Computed values

bare Cu(111), surface Cu atom (bonded to 9 Cu, and to I of the adsorbate; level with the adsorbate-free surface's top heavy atom; one of 6 alike) beside intact adsorbed ZrI4, coverage 1.14 per nm²
functional: r2SCAN on r2SCAN+rVV10 geometries
Bader charge of Cu (ground state): 0.03 e
Bader charge of Cu (with the core hole, counting its charge): 0.54 e